Simulation summary

MoZrTi$_2$Se$_7$Te [Pm, no. 6]; r2SCAN+rVV10; average volume per atom: 23.3 Å^3/atom